Calculated properties

formula; system; method; remark; 0 K bond dissociation energy [eV]
gas-phase dissociation Te(NH2)(NEt2) → Te(NEt2) + NH2; -; ωB97M-V//ωB97X-D3(BJ); not checked against measurements; 2.19
the gas-phase dissociation VCl3(NEt2) → VCl2(NEt2) + Cl; -; PBE0-D3(BJ)//ωB97X-D3(BJ); "not checked against measurements; a structure keeps a stray imaginary mode"; 3.32
the gas-phase dissociation WCl5(OSiMe3) → WCl4(OSiMe3) + Cl; -; PBE0-D3(BJ)//ωB97X-D3(BJ); not checked against measurements; 2.27
the gas-phase dissociation CoCp(C2Me2) → Co(C2Me2) + Cp; C2Me2: 2-butyne; r2SCAN-D4//ωB97X-D3(BJ); "not checked against measurements; a ground state's spin is unsure"; 4.13
the gas-phase dissociation CoCp(CO)(OH2) → CoCp(CO) + H2O; -; B2GP-PLYP-D3(BJ)//ωB97X-D3(BJ); "not checked against measurements; a ground state's spin is unsure; spin-contaminated"; -0.32
gas-phase dissociation CrCp(OH) → CrCp + OH; -; r2SCAN-D4//ωB97X-D3(BJ); not checked against measurements; 4.50
gas-phase dissociation Sn(nBu)Cl2 → Sn(nBu)Cl + Cl; -; CCSD(T)//ωB97X-D3(BJ); not checked against measurements; 2.49
gas-phase dissociation SeMe(NiPr2) → Se(NiPr2) + CH3; -; r2SCAN-D4//ωB97X-D3(BJ); not checked against measurements; 1.86
gas-phase dissociation V(tBu)Cl3 → V(tBu)Cl2 + Cl; -; B2GP-PLYP-D3(BJ)//ωB97X-D3(BJ); "not checked against measurements; spin-contaminated"; 3.30
the gas-phase dissociation CoH(cod) → CoH + cod; cod: 1,5-cyclooctadiene; PBE0-D3(BJ)//ωB97X-D3(BJ); "not checked against measurements; a ground state's spin is unsure"; 1.69
unimolecular gas-phase decomposition of TeCl(NiPr2) to TeCl + NiPr2; -; r2SCAN-D4//ωB97X-D3(BJ); not checked against measurements; 1.81
gas-phase dissociation Zr(OMe)4(PH3) → Zr(OMe)3(PH3) + OCH3; -; ωB97M-V//ωB97X-D3(BJ); not checked against measurements; 4.76
gas-phase dissociation ZnH(NHtBu) → ZnH + NHtBu; -; CCSD(T)//ωB97X-D3(BJ); not checked against measurements; 3.61
gas-phase dissociation Zn(Me-amd) → Zn + Me-amd; Me-amd: N,N'-dimethylacetamidinato; CCSD(T)//ωB97X-D3(BJ); not checked against measurements; 1.40
gas-phase dissociation GaMe2(tBu) → GaMe(tBu) + CH3; -; CCSD(T)//ωB97X-D3(BJ); not checked against measurements; 3.21
gas-phase dissociation ZnMe2(NCMe) → ZnMe(NCMe) + CH3; NCMe: acetonitrile; CCSD(T)//ωB97X-D3(BJ); not checked against measurements; 3.20